PBEsol on HSE06 geometries gives interstitial O in 4H-SiC [P63mc] (4H polytype, charge -1, spin 1/2, about Cs symmetry) (remark: this charge is never the stable one; probably depends on the cell's size) a net spin on all the C atoms of 0.33 electrons, a net spin on all the O atoms of 0.01 electrons and a net spin on all the Si atoms of 0.67 electrons.